Calculated properties

* CdGePSb (space group Pc, #7), P1 order with 50% unlike pairs: LDA (remark: doubtful: it includes the strain energy of another functional's geometry) E_f 0.06 eV per atom
* Mg4CdS3Se2 (space group R3m, #160): PBEsol average electron effective mass 0.31 m_0
* BaAuO2 (space group Cmmm, #65): HSE06 (remark: doubtful) calculated smallest direct gap 0.486 eV
* KCoBr3 (space group P63/mmc, #194), no spin: PBEsol+SOC (remark: doubtful: it includes the strain energy of another functional's geometry) energy difference ΔE relative to the calculation started from ferromagnetic (FM) order 334.0 meV per Co atom
* VCo2PdN (space group P4/mmm, #123): PBEsol+DMFT maximum dynamically screened moment of a d shell in the paramagnetic state 0.645 Bohr magnetons, highest instantaneous on-site magnetic moment of the d electrons 1.912 Bohr magnetons, m*/m_band 1.990
* ZnBe4SeTe4 (space group Imm2, #44): HSE06 calculated smallest direct gap 2.479 eV
* AuGaSTe (space group P3m1), on the lattice of InGaSTe: HSE06+D3(BJ) electronic density of states near the Fermi level (within about 0.2 eV) 0.282 states/eV per atom
* CsY5S8 (space group C2/m, #12), -2.4% biaxial strain in the (001) plane: r2SCAN d_max from Cs to its first coordination shell 4.156 angstrom, lattice strain Δd/d_0 of the (001) planes 1.837 %